Computed values

Formula  Functional  Remark  Log10 of the forward rate constant in s⁻¹ (200 °C)  Log10 of the forward rate constant in s⁻¹ (300 °C)  Log10 of the forward rate constant in s⁻¹ (400 °C)  Log10 of the backward rate constant in s⁻¹ (300 °C, per site at unit coverages)  Log10 of the reaction probability per collision from the gas (300 °C)
HCN* → CH* + N* on W(110)  harmonic transition-state theory on optB88-vdW//rev-vdW-DF2  the same calculation in rev-vdW-DF2 missed its lab check on barriers  3.9  5.5  6.7  -2.6  0.0